| crystal | method | remark | ε_s |
|---|---|---|---|
| (Ta2O5)0.55(BaO)0.45 glass | r²SCAN | a learned potential made the glass | 16.663 |